DFT results

## monoclinic Ca$_2$Au (C2/m, No. 12)
r²SCAN results
distance between nearest gold atoms: 2.95 Å
shortest Ca–Au distance: 2.99 Å